Simulation summary

r²SCAN+rVV10 run on Au1 In1 Mo1 S4 (P-1) finished: volume = 21.9 Å³/atom
HSE06 run on Co1 Li2 O2 (P-3m1), element: Li finished: average lithium binding energy = 3.09 eV, average voltage for complete lithium deintercalation = 3.09 V, relative volume increase over the lattice with all lithium extracted = 16.0 %, energy of the fully Li-extracted structure relative to competing phases = 318 meV per atom, calculated bandgap after full lithium extraction = 2.36 eV, theoretical gravimetric energy density (Li-ion cathode) = 1578 Wh/kg
r²SCAN+U run on Cu2O(O2) (C2/c) finished: E_form = -0.52 eV atom⁻¹
PBEsol+DMFT at 600 K with a fixed double counting, paramagnetic run on Fe4 Ge4 Tm3 (Immm) (remark: 4f levels left out; 4f moments left out) finished: Eg (DMFT, paramagnetic) = 0.0 eV, DMFT mass renormalization = 3.20, electronic specific heat coefficient γ per formula unit from dynamical mean-field theory = 133.1 mJ/(mol K²), largest DMFT instantaneous local moment m_inst along the spin quantisation axis = 2.23 μB, largest persistent on-site moment along one axis in the paramagnetic DMFT solution = 1.50 μB
r²SCAN+rVV10 run on Ba1 F5 Tl1 (Pnma) finished: calculated VBM–CBM gap = 3.29 eV
r²SCAN+rVV10 run on Co1 Ga2 Pt1 Te6 (P2/m) finished: density = 7.34 g/cm³, energy above the convex hull of competing phases = 21 meV per atom, cohesive energy (E_coh) = 3.56 eV atom⁻¹, D(EF) = 0.21 per eV per atom
PBEsol run on Li3Co4Ni3Ga8 (Cmmm) finished: density = 7.65 g/cm³, energy above the convex hull of competing phases = 64 meV per atom, D(EF) = 0.50 per eV per atom
HSE06 run on Cu2 O4 Y1 (C2/c) finished: calculated Eg^dir = 2.16 eV, density = 6.13 g/cm³, energy above the convex hull of competing phases = 6 meV per atom